Calculated properties

At the r²SCAN+rVV10 level, an isolated slab with 6 metal-atom layers built from bulk ferroelectric Pca21 Hf0.5Zr0.5O2 in the (010) orientation (polar axis c, Hf and Zr in alternate planes, 2×1 cell, bare, doped with 1 Si for Hf per 53 Å² cell, dopants in the middle layers) (remark: not checked against measurements) shows a mean effective coordination number of Si of 4.9, a mean bond length of Si of 1.740 Å, a mean Bader charge of Si of 3.21 e and a mean change in the bond vectors far from the dopants of 0.15 Å.
At the PBEsol on rescaled r²SCAN geometries level, a free-standing (110) nanofilm (thickness 2.95 nm) of WSi2 [I4/mmm] (conduction along [1-1-1] at 300 K, 13 atomic planes thick) (remark: not checked against measurements) shows a ballistic conductance per width (Fermi level shifted by -0.2 eV) of 12.1 G₀/nm, a ballistic conductance per width (Fermi level shifted by -0.1 eV) of 10.8 G₀/nm, a ballistic conductance per width (Fermi level shifted by +0.1 eV) of 9.93 G₀/nm and a ballistic conductance per width (Fermi level shifted by +0.2 eV) of 9.96 G₀/nm.
At the r²SCAN+rVV10 level, the reaction O-Ta(NMe2)4* + H2S → O-Ta(NMe2)3(SH)* + HNMe2 (co-reactant's ligand exchange; following O-H* + Ta(NMe2)5 → O-Ta(NMe2)4* + HNMe2; the grafted Ta is bonded to one O of the surface) on SiO2(101) (α-cristobalite, 4.9 single silanols/nm²) (in-plane supercell area of 1.63 nm²) shows a length of the new Ta-S bond in the product of 2.48 Å.
At the HSE06 on r²SCAN geometries level, a Zn atom (bonded to 4 O; to 3 O without the defect; 3.80 Å from the defect) at interstitial H (charge -1; as a hydroxyl; nearest metals Ga at 2.4 Å, Ga at 2.4 Å, Ga at 2.7 Å, Zn at 2.8 Å and Ga at 3.1 Å) in amorphous Ga-Zn-O with Ga:Zn = 2:1 (remark: such values missed their lab check; a learned potential made the glass; metals trap two of the electrons; includes a lasting rearrangement of the glass) shows a quadrupole coupling C_Q of ⁶⁷Zn of 20.1 MHz.
According to PBEsol on HSE06 geometries, a substitutional Ge impurity at the Zr site next to a substitutional N impurity at the O site in monoclinic ZrO2 [P21/c] (charge 0, spin 1/2, on the O site with 3 Zr at a mean 2.09 Å, about C1 symmetry, nucleus: N with 1 Ge at 1.93 Å and 2 Zr at 2.25 to 2.28 Å, part of the defect and with the most spin) (remark: this charge is never the stable one) has an isotropic ¹⁴N hyperfine coupling a of 19.2 MHz, an axial ¹⁴N hyperfine coupling b (A∥ = a + 2b) of 35.6 MHz, a quadrupole coupling eQVzz/h of ¹⁴N of 4.91 MHz and a net spin on the atom (in its Voronoi cell) of 0.827 electrons.
At the HISS level, a substitutional B impurity at the Si site next to a substitutional C impurity at the N site in β-Si3N4 (3-fold Si-coordinated N site, mean distance 1.73 Å, total magnetic moment 0 μB for q = 0 and 1 μB for q = -1) (remark: this method missed its lab check) shows a transition level above valence band (0/-1) of 1.97 eV and a transition level below conduction band (0/-1) of 4.65 eV.
According to HSE06, a substitutional Y impurity at the La site next to an O monovacancy in hexagonal La2O3 [P-3m1] (lowest-energy structure taken separately for each charge) (remark: not checked against measurements) has a lowest principal value of the elastic dipole (positive if it expands the crystal) (charge +2, Fermi level at the valence band top) of -4.8 eV, a middle principal value of the elastic dipole (positive if it expands the crystal) (charge +2, Fermi level at the valence band top) of -4.8 eV and a highest principal value of the elastic dipole (positive if it expands the crystal) (charge +2, Fermi level at the valence band top) of 0.5 eV.
At the r²SCAN+rVV10 level, an Al atom (in C6H19AlN3; bonded to 3 N, and to O of the surface) of reacted Al(NMe2)3 (turned into C6H19AlN3 (with H from the slab, on Hf and O)) on a-HfO2 (6.7 OH/nm²) (adsorbed at an areal density of 0.84/nm²) (remark: one small patch, and a learned potential made the glass; other products may be lower) shows a shortest bond length Al-N of 1.79 Å, a longest bond length Al-N of 1.96 Å, a bond length Al-O (to the surface) of 1.74 Å and a height above the adsorbate-free surface's top heavy atom of 1.4 Å.
At the binary-encounter-Bethe (BEB) theory on G0W0 levels//ωB97X-D3(BJ) level, gaseous SiF3(OEt) (name: ethoxytrifluorosilane) (remark: not checked against measurements) shows an electron energy at the peak of the ionization cross section of 97 eV.
At the PBE0-D3(BJ)//ωB97X-D3(BJ) level, the gas-phase dissociative ionization e⁻ + SnCl2(NMe2) → SnCl2 + NMe2⁺ (rearranged) + 2 e⁻ (remark: not checked against measurements) shows a thermochemical threshold energy at 0 K of 6.94 eV.
According to LAK on r²SCAN geometries, an O atom (bonded to 1 In and 3 Zn at 1.95 to 2.21 Å) in amorphous In-Ga-Zn-O (In:Ga:Zn = 1:1:4) (quenched structure 6, no defects) (remark: such values missed their lab check; a learned potential made the glass) has a quadrupole coupling C_Q of ¹⁷O of -1.81 MHz.
According to r2SCAN, B at the Σ13 (431)[-111] STGB in bcc W (most stable solute configuration, Γ = 1/1.02 atoms/nm²) has a shortest B-W distance from the solute of 2.20 Å, a Bader charge of the B solute of -1.07 e and a Voronoi volume of the B solute of 11.8 Å³.